DFT-PBEsol gives monoclinic Fe2CoNiB2 [Cm, monoclinic] an average distance between Fe and its 15 nearest neighbours of 2.452 Å and an average distance between Co and its 15 nearest neighbours of 2.451 Å.